Relaxed structures from a DFT study of Zr on Si's site at the 90° Shockley partial in Si (Fd-3m)

They can include metastable forms and reference structures, such as a clean host or a free molecule. Learned potentials proposed many of the starting structures, and made any amorphous part.

The defect in the dipole's cell (Si575Zr), relaxed in r2SCAN:
576
Lattice="18.8602 -18.9094 0.0129 21.0645 18.9094 -0.0214 0 0 15.3992" pbc="T T T"
Si 19.64 -16.152 0.029
Si 21.828 -15.353 0.025
Si 15.078 -12.986 0.018
Si 21.736 -12.997 0.015
Si 17.299 -12.197 0.019
Si 23.92 -12.173 0.01
Si 10.553 -9.855 0.018
Si 17.266 -9.832 0.012
Si 23.89 -9.835 0.002
Si 19.49 -9.051 0.008
Si 19.519 -6.69 0.004
Si 28.318 -6.005 0.001
Si 8.259 -5.883 0.013
Si 15.073 -5.89 0.002
Si 34.79 -3.624 0.02
Si 8.184 -3.51 0.003
Si 15.17 -3.525 -0.001
Si 3.677 -2.759 0.029
Si 17.745 -0.403 0.004
Si 36.659 -0.408 0.015
Si 34.425 0.378 0.033
Si 20.267 2.748 -0.006
Si 34.023 2.73 0.028
Si 7.343 2.789 0.003
Si 13.748 2.895 0.012
Si 15.957 3.609 0.001
Si 36.233 3.558 0.009
Si 16.017 5.945 0.006
Si 22.623 5.9 -0.005
Si 29.357 5.864 -0.004
Si 18.229 6.712 -0.001
Si 24.869 6.672 -0.003
Si 31.616 6.656 0.004
Si 24.896 9.04 0.001
Si 18.248 9.058 0.008
Si 13.842 9.838 0.026
Si 20.456 9.849 0.001
Si 27.131 9.825 0.013
Si 20.419 12.205 0.007
Si 27.103 12.202 0.006
Si 16.007 12.948 0.009
Si 22.629 12.992 0.003
Si 22.533 15.352 0.008
Si 18.087 16.14 0.017
Si 3.348 -0.4 0.094
Si 1.083 0.395 0.051
Si 7.631 0.427 0.076
Si 13.81 12.175 0.064
Si 30.47 -2.76 0.191
Si 13.352 0.614 0.258
Si 30.263 -0.44 0.801
Si 11.139 0.617 1.253
Si 27.883 -0.555 1.642
Si 11.72 -3.422 1.806
Si 23.336 0.385 1.834
Si 10.582 2.868 1.758
Si 16.327 -16.141 1.95
Si 18.425 -12.986 1.943
Si 25.026 -12.962 1.922
Si 13.932 -12.211 1.943
Si 20.632 -12.199 1.938
Si 13.912 -9.83 1.931
Si 20.597 -9.844 1.931
Si 27.188 -9.822 1.901
Si 29.407 -9.098 1.925
Si 9.434 -9.038 1.946
Si 16.148 -9.043 1.939
Si 22.805 -9.049 1.929
Si 29.399 -6.779 1.928
Si 16.175 -6.671 1.938
Si 22.831 -6.701 1.921
Si 9.436 -6.634 1.933
Si 18.421 -5.898 1.931
Si 25.045 -5.926 1.909
Si 11.688 -5.82 1.87
Si 25.128 -3.579 1.898
Si 18.524 -3.536 1.931
Si 27.346 -2.841 1.892
Si 14.059 -2.698 1.904
Si 20.775 -2.749 1.915
Si 33.417 -0.599 1.904
Si 21.061 -0.399 1.898
Si 37.705 0.406 1.94
Si 23.637 2.734 1.898
Si 4.077 2.759 1.94
Si 16.972 2.759 1.929
Si 30.475 2.755 1.851
Si 19.2 3.547 1.922
Si 25.937 3.476 1.888
Si 32.789 3.488 1.926
Si 6.229 3.606 1.907
Si 12.716 3.731 1.917
Si 19.301 5.902 1.923
Si 25.999 5.856 1.907
Si 32.766 5.875 1.938
Si 12.737 6.037 1.927
Si 14.95 6.746 1.931
Si 21.526 6.696 1.919
Si 8.345 6.765 1.859
Si 28.272 9.025 1.938
Si 14.949 9.075 1.945
Si 21.557 9.056 1.926
Si 17.151 9.85 1.933
Si 23.782 9.842 1.924
Si 17.112 12.192 1.94
Si 23.755 12.208 1.93
Si 19.304 12.99 1.934
Si 25.978 13.007 1.93
Si 19.205 15.342 1.935
Si 21.392 16.143 1.932
Si 21.078 18.502 1.945
Si 18.529 -15.343 1.955
Si 31.577 -5.965 2.015
Si 4.832 -3.536 1.957
Si 33.737 -2.899 1.975
Si 7.055 -2.707 1.961
Si 14.533 -0.371 2.004
Si 4.479 0.413 2.013
Si 16.752 0.404 1.951
Si 28.26 6.622 1.954
Si 31.538 -3.624 2.071
Si 6.792 -0.34 2.112
Zr 31.382 0.609 3.019
Si 11.234 -0.34 3.462
Si 26.743 0.308 3.598
Si 24.44 -0.409 3.724
Si 9.471 3.681 3.694
Si 26.094 -9.067 3.833
Si 26.099 -6.737 3.838
Si 12.795 -6.624 3.826
Si 28.315 -6.025 3.846
Si 21.753 -5.901 3.844
Si 28.333 -3.712 3.834
Si 21.864 -3.543 3.832
Si 24.096 -2.755 3.817
Si 10.658 -2.647 3.754
Si 34.417 0.364 3.841
Si 20.282 2.749 3.841
Si 27.061 2.656 3.811
Si 13.689 2.784 3.822
Si 22.536 3.536 3.822
Si 36.233 3.549 3.846
Si 15.905 3.558 3.849
Si 22.635 5.901 3.836
Si 9.453 6.006 3.761
Si 18.21 6.69 3.847
Si 24.884 6.675 3.829
Si 11.645 6.771 3.849
Si 24.914 9.053 3.841
Si 27.145 12.252 3.85
Si 19.649 -16.145 3.882
Si 21.835 -15.342 3.877
Si 15.078 -12.993 3.867
Si 21.738 -12.991 3.865
Si 17.301 -12.204 3.869
Si 23.93 -12.194 3.856
Si 10.553 -9.859 3.869
Si 23.894 -9.85 3.851
Si 17.27 -9.839 3.86
Si 19.494 -9.055 3.856
Si 12.783 -9.022 3.85
Si 19.528 -6.694 3.85
Si 15.058 -5.864 3.862
Si 8.321 -5.802 3.867
Si 34.816 -3.622 3.911
Si 15.13 -3.488 3.865
Si 8.308 -3.387 3.859
Si 3.652 -2.767 3.874
Si 17.424 -2.738 3.857
Si 3.332 -0.406 3.882
Si 17.73 -0.389 3.911
Si 36.676 -0.408 3.876
Si 1.099 0.404 3.869
Si 13.433 0.427 3.896
Si 20.005 0.397 3.852
Si 34.004 2.727 3.86
Si 7.297 2.891 3.859
Si 29.399 3.363 3.89
Si 29.39 5.786 3.891
Si 15.994 5.911 3.854
Si 31.622 6.65 3.865
Si 18.237 9.04 3.853
Si 11.639 9.09 3.856
Si 13.851 9.834 3.874
Si 20.445 9.838 3.852
Si 27.152 9.858 3.851
Si 13.829 12.162 3.903
Si 20.41 12.195 3.858
Si 16.02 12.95 3.881
Si 22.618 12.984 3.854
Si 22.516 15.341 3.856
Si 18.109 16.141 3.867
Si 30.478 -2.847 4.044
Si 7.701 0.601 4.13
Si 29.817 -0.663 4.735
Si 9.907 0.606 5.126
Si 27.622 -0.634 5.544
Si 10.448 2.85 5.627
Si 11.71 -3.431 5.739
Si 21.116 -0.403 5.742
Si 23.383 0.387 5.684
Si 23.632 2.739 5.742
Si 25.915 3.492 5.719
Si 12.662 3.583 5.75
Si 25.992 5.867 5.749
Si 8.359 6.747 5.711
Si 16.307 -16.148 5.809
Si 18.514 -15.351 5.805
Si 18.421 -12.993 5.798
Si 25.025 -12.946 5.795
Si 13.949 -12.201 5.793
Si 20.628 -12.206 5.792
Si 20.59 -9.851 5.785
Si 13.919 -9.825 5.774
Si 27.196 -9.83 5.754
Si 22.797 -9.063 5.775
Si 29.4 -9.065 5.789
Si 9.43 -9.043 5.792
Si 16.155 -9.043 5.783
Si 16.184 -6.676 5.775
Si 22.815 -6.718 5.772
Si 29.398 -6.742 5.794
Si 9.433 -6.643 5.789
Si 25.024 -5.953 5.764
Si 18.43 -5.901 5.773
Si 11.681 -5.828 5.764
Si 4.814 -3.552 5.79
Si 25.08 -3.621 5.757
Si 18.54 -3.542 5.766
Si 27.288 -2.922 5.753
Si 33.709 -2.805 5.816
Si 7.023 -2.709 5.777
Si 14.019 -2.692 5.813
Si 20.793 -2.749 5.757
Si 33.436 -0.439 5.803
Si 4.31 0.406 5.838
Si 16.594 0.412 5.833
Si 37.754 0.409 5.79
Si 4.079 2.771 5.791
Si 16.959 2.755 5.775
Si 19.196 3.541 5.762
Si 32.874 3.514 5.816
Si 6.237 3.628 5.803
Si 12.706 5.928 5.758
Si 19.298 5.9 5.77
Si 32.792 5.889 5.787
Si 28.245 6.645 5.78
Si 14.915 6.703 5.778
Si 21.528 6.687 5.762
Si 14.933 9.045 5.796
Si 21.555 9.048 5.773
Si 28.264 9.038 5.775
Si 17.144 9.815 5.782
Si 23.782 9.83 5.768
Si 17.119 12.156 5.792
Si 23.748 12.196 5.775
Si 19.305 12.984 5.786
Si 25.969 12.993 5.773
Si 19.214 15.341 5.793
Si 21.403 16.143 5.788
Si 21.138 18.511 5.791
Si 31.603 -6.002 5.853
Si 31.581 -3.681 5.911
Si 6.522 -0.374 5.891
Si 14.271 -0.332 5.94
Si 30.665 2.649 5.874
Si 31.232 0.334 6.27
Si 9.812 -0.374 7.311
Si 26.73 0.333 7.533
Si 10.406 -2.681 7.597
Si 24.43 -0.413 7.615
Si 27.022 2.688 7.64
Si 9.467 3.674 7.586
Si 9.444 5.997 7.637
Si 19.642 -16.149 7.735
Si 21.831 -15.348 7.727
Si 15.076 -12.993 7.725
Si 21.742 -12.991 7.717
Si 17.297 -12.199 7.723
Si 23.926 -12.163 7.712
Si 10.55 -9.863 7.718
Si 17.264 -9.834 7.714
Si 23.901 -9.821 7.704
Si 19.49 -9.051 7.709
Si 12.786 -9.05 7.7
Si 26.108 -9.04 7.679
Si 12.815 -6.664 7.674
Si 19.519 -6.691 7.705
Si 26.128 -6.7 7.689
Si 8.257 -5.883 7.712
Si 15.072 -5.893 7.701
Si 21.746 -5.903 7.697
Si 28.342 -5.934 7.714
Si 28.389 -3.588 7.717
Si 34.807 -3.634 7.722
Si 8.182 -3.51 7.702
Si 15.171 -3.526 7.696
Si 21.851 -3.544 7.692
Si 3.674 -2.758 7.733
Si 17.446 -2.752 7.69
Si 24.085 -2.758 7.68
Si 17.759 -0.404 7.688
Si 36.723 -0.411 7.716
Si 20.008 0.395 7.652
Si 34.511 0.368 7.704
Si 20.275 2.746 7.683
Si 34.026 2.708 7.745
Si 7.342 2.789 7.703
Si 13.749 2.894 7.709
Si 29.33 3.424 7.713
Si 22.529 3.533 7.67
Si 15.957 3.612 7.698
Si 36.233 3.552 7.726
Si 29.365 5.823 7.702
Si 16.016 5.949 7.705
Si 22.627 5.894 7.685
Si 31.611 6.644 7.706
Si 11.648 6.739 7.677
Si 18.229 6.712 7.699
Si 24.875 6.661 7.68
Si 24.897 9.033 7.693
Si 11.644 9.061 7.685
Si 18.246 9.059 7.711
Si 13.849 9.826 7.728
Si 20.455 9.849 7.701
Si 27.131 9.821 7.703
Si 20.418 12.204 7.712
Si 27.102 12.199 7.7
Si 16.018 12.94 7.709
Si 22.628 12.991 7.705
Si 22.53 15.351 7.714
Si 18.102 16.134 7.718
Si 3.352 -0.399 7.808
Si 1.09 0.398 7.779
Si 7.628 0.427 7.778
Si 13.825 12.157 7.769
Si 30.603 -2.85 7.869
Si 13.352 0.613 7.955
Si 31.174 -0.628 8.446
Si 11.139 0.616 8.951
Si 11.721 -3.422 9.504
Si 33.346 -0.608 9.479
Si 27.599 -0.439 9.549
Si 23.296 0.39 9.533
Si 10.583 2.867 9.457
Si 18.423 -12.99 9.646
Si 25.027 -12.962 9.622
Si 13.897 -12.253 9.645
Si 20.631 -12.2 9.639
Si 13.893 -9.86 9.632
Si 20.597 -9.844 9.631
Si 27.188 -9.824 9.6
Si 16.133 -9.061 9.639
Si 29.405 -9.101 9.62
Si 9.431 -9.04 9.643
Si 22.805 -9.045 9.629
Si 29.398 -6.782 9.626
Si 16.165 -6.685 9.637
Si 22.832 -6.695 9.622
Si 9.435 -6.635 9.631
Si 18.411 -5.907 9.63
Si 25.047 -5.915 9.613
Si 11.687 -5.821 9.568
Si 25.134 -3.563 9.608
Si 18.515 -3.542 9.628
Si 20.764 -2.753 9.612
Si 27.351 -2.795 9.638
Si 14.06 -2.698 9.601
Si 21.034 -0.4 9.592
Si 16.76 0.403 9.639
Si 23.619 2.737 9.595
Si 4.078 2.758 9.642
Si 16.975 2.759 9.624
Si 32.729 3.386 9.646
Si 19.204 3.544 9.614
Si 25.912 3.488 9.589
Si 6.23 3.605 9.607
Si 12.718 3.729 9.614
Si 32.721 5.802 9.629
Si 19.303 5.9 9.62
Si 25.99 5.864 9.605
Si 12.74 6.035 9.624
Si 28.251 6.628 9.641
Si 14.951 6.746 9.634
Si 21.529 6.692 9.613
Si 8.345 6.764 9.558
Si 28.267 9.028 9.628
Si 21.557 9.053 9.624
Si 23.784 9.837 9.619
Si 17.15 9.852 9.637
Si 23.754 12.204 9.629
Si 19.302 12.991 9.64
Si 25.977 13.006 9.627
Si 19.197 15.342 9.649
Si 21.386 16.142 9.639
Si 16.323 -16.149 9.666
Si 18.524 -15.347 9.659
Si 31.588 -6.013 9.73
Si 4.83 -3.537 9.657
Si 33.745 -2.904 9.67
Si 7.055 -2.707 9.662
Si 14.539 -0.371 9.697
Si 4.482 0.412 9.722
Si 37.673 0.396 9.684
Si 30.378 2.65 9.703
Si 14.95 9.076 9.654
Si 17.108 12.197 9.652
Si 21.058 18.499 9.666
Si 31.567 -3.69 9.806
Si 6.794 -0.341 9.817
Si 29.78 0.353 10.011
Si 11.24 -0.34 11.159
Si 26.486 0.361 11.426
Si 9.472 3.679 11.393
Si 23.889 -9.856 11.549
Si 26.088 -9.076 11.531
Si 12.776 -9.028 11.548
Si 19.516 -6.703 11.549
Si 26.088 -6.749 11.537
Si 12.792 -6.629 11.524
Si 28.302 -6.049 11.543
Si 21.74 -5.91 11.544
Si 28.323 -3.742 11.545
Si 21.839 -3.554 11.533
Si 24.063 -2.766 11.524
Si 10.66 -2.646 11.452
Si 24.273 -0.41 11.486
Si 34.172 0.324 11.537
Si 20.274 2.749 11.54
Si 26.977 2.689 11.547
Si 13.692 2.784 11.521
Si 22.525 3.54 11.524
Si 15.909 3.556 11.548
Si 22.631 5.903 11.536
Si 9.453 6.003 11.459
Si 18.213 6.689 11.547
Si 24.878 6.68 11.531
Si 11.647 6.765 11.545
Si 11.641 9.082 11.55
Si 24.911 9.057 11.541
Si 27.148 9.864 11.544
Si 27.145 12.255 11.545
Si 19.649 -16.149 11.582
Si 21.835 -15.345 11.577
Si 15.061 -13.014 11.566
Si 21.735 -12.995 11.564
Si 17.285 -12.216 11.567
Si 23.927 -12.199 11.555
Si 10.547 -9.868 11.564
Si 17.26 -9.851 11.559
Si 19.485 -9.063 11.555
Si 15.054 -5.868 11.56
Si 8.322 -5.802 11.565
Si 34.79 -3.602 11.634
Si 15.127 -3.49 11.563
Si 8.311 -3.387 11.557
Si 3.65 -2.77 11.575
Si 17.419 -2.74 11.555
Si 3.326 -0.41 11.588
Si 17.719 -0.39 11.608
Si 36.513 -0.419 11.566
Si 1.089 0.4 11.58
Si 13.44 0.426 11.592
Si 19.987 0.398 11.552
Si 33.973 2.701 11.556
Si 7.299 2.889 11.558
Si 29.308 3.43 11.642
Si 36.201 3.528 11.552
Si 29.351 5.827 11.598
Si 15.996 5.909 11.555
Si 31.605 6.636 11.558
Si 18.237 9.04 11.555
Si 13.85 9.831 11.587
Si 20.446 9.836 11.552
Si 13.822 12.159 11.635
Si 20.409 12.194 11.561
Si 16.005 12.964 11.589
Si 22.618 12.981 11.554
Si 22.513 15.338 11.558
Si 18.085 16.148 11.577
Si 30.446 -2.857 11.728
Si 7.709 0.6 11.829
Si 29.85 -0.606 12.195
Si 9.914 0.606 12.825
Si 27.642 -0.64 13.168
Si 10.451 2.851 13.326
Si 11.711 -3.43 13.438
Si 27.277 -2.926 13.445
Si 23.292 0.401 13.437
Si 12.664 3.583 13.449
Si 8.358 6.741 13.408
Si 16.302 -16.153 13.499
Si 18.509 -15.358 13.501
Si 18.414 -12.999 13.493
Si 25.024 -12.95 13.493
Si 13.936 -12.207 13.488
Si 20.622 -12.211 13.489
Si 20.585 -9.856 13.482
Si 13.914 -9.829 13.471
Si 27.193 -9.838 13.451
Si 22.792 -9.068 13.473
Si 29.402 -9.084 13.481
Si 9.43 -9.042 13.489
Si 16.15 -9.047 13.481
Si 29.393 -6.768 13.484
Si 16.179 -6.679 13.474
Si 22.808 -6.722 13.469
Si 9.435 -6.642 13.487
Si 25.016 -5.957 13.46
Si 18.424 -5.905 13.473
Si 11.682 -5.826 13.462
Si 4.817 -3.554 13.489
Si 25.07 -3.623 13.453
Si 18.529 -3.546 13.468
Si 20.778 -2.753 13.462
Si 33.655 -2.78 13.541
Si 7.026 -2.71 13.475
Si 14.019 -2.691 13.513
Si 21.057 -0.402 13.467
Si 4.318 0.404 13.533
Si 16.593 0.411 13.536
Si 37.668 0.393 13.465
Si 23.6 2.75 13.458
Si 30.608 2.672 13.542
Si 4.081 2.769 13.489
Si 16.959 2.753 13.477
Si 19.195 3.54 13.466
Si 25.875 3.519 13.456
Si 32.84 3.504 13.497
Si 6.238 3.625 13.501
Si 12.707 5.928 13.458
Si 19.299 5.899 13.471
Si 25.976 5.889 13.465
Si 32.777 5.879 13.482
Si 14.917 6.7 13.481
Si 21.527 6.687 13.465
Si 28.224 6.685 13.486
Si 14.933 9.041 13.502
Si 21.556 9.048 13.474
Si 28.256 9.063 13.476
Si 17.142 9.82 13.482
Si 23.783 9.831 13.471
Si 17.112 12.162 13.492
Si 23.75 12.196 13.474
Si 19.298 12.988 13.486
Si 25.971 12.99 13.474
Si 19.205 15.347 13.494
Si 21.395 16.144 13.486
Si 21.083 18.506 13.479
Si 31.572 -5.96 13.565
Si 31.512 -3.622 13.649
Si 6.528 -0.375 13.588
Si 33.247 -0.431 13.59
Si 14.27 -0.331 13.641
Si 30.987 0.346 13.984
Si 9.815 -0.373 15.011
Si 26.758 0.299 15.186
Si 10.408 -2.681 15.297
Si 24.439 -0.412 15.3
Si 27.027 2.668 15.335
Si 9.468 3.674 15.285
Si 9.444 5.997 15.337
Si 26.095 -9.063 15.376
Si 12.789 -9.042 15.397
Si 12.816 -6.659 15.373
Si 26.104 -6.732 15.383
Si 21.746 -5.904 15.397
Si 28.35 -3.688 15.389
Si 21.848 -3.545 15.39
Si 17.445 -2.752 15.395
Si 24.079 -2.756 15.375
Si 19.987 0.398 15.38
Si 22.519 3.541 15.389
Si 29.313 3.486 15.355
Si 11.648 6.739 15.378
Si 11.642 9.061 15.387
